DFT results

r²SCAN+rVV10 predicts that a T-phase (P42/nmc) HfO2 (101) film with 6 layers of metal ions and vacuum on both sides (indexed on a 3.6 × 3.6 × 5.2 Å cell, bare, doped with 1 Zr for Hf per 45 Å² cell, dopants in the second cation layer) (remark: not checked against measurements; the doped film is only metastable) has a mean effective coordination number (ECoN) of Zr of 7.2, an average bond length d_avg at the Zr site of 2.168 Å, an average Bader charge of Zr of 2.70 e and an average change in bond vectors far from the dopants of 0.01 Å.